First-principles data

Task: estimate the r2SCAN result for LaYPd4Al2 [P-6m2].
Answer: mean Bader effective charge Q$_B$ of La 1.53 e, mean Bader effective charge Q$_B$ of Y 1.76 e, mean Bader effective charge Q$_B$ of Pd -1.52 e and mean Bader effective charge Q$_B$ of Al 1.39 e

Q: What does r2SCAN give for Pu$_2$N$_2$Te [I4/mmm]?
A: The mean Bader effective charge Q$_B$ of Pu is 1.93 e, the mean Bader effective charge Q$_B$ of N is -1.42 e and the mean Bader effective charge Q$_B$ of Te is -1.02 e.

Q: What does r2SCAN+U give for Li$_2$MnFe(BO$_3$)$_2$ [Cc]?
A: The mean Bader effective charge Q$_B$ of Li is 0.90 e, the mean Bader effective charge Q$_B$ of Mn is 1.52 e, the mean Bader effective charge Q$_B$ of Fe is 1.46 e, the mean Bader effective charge Q$_B$ of B is 2.41 e and the mean Bader effective charge Q$_B$ of O is -1.60 e.

Q: What does r2SCAN give for lithium holmium germanide (LiHoGe) [P-62m]?
A: The mean Bader effective charge Q$_B$ of Li is 0.84 e, the mean Bader effective charge Q$_B$ of Ho is 1.49 e and the mean Bader effective charge Q$_B$ of Ge is -2.33 e.